## ScCuZnP2 (No. 156)
HSE06 results
enthalpy of formation: -0.83 eV/atom